Simulation summary

When Mg_Al at the Σ11 (113)[1-10] STGB in L1₂ Al3Sc (solute coverage 0.9 atoms/nm²) is calculated with RPBE (remark: not checked against measurements), the most-stable-site segregation energy, bulk Al3Sc same-site reference, negative when bound is -0.13 eV.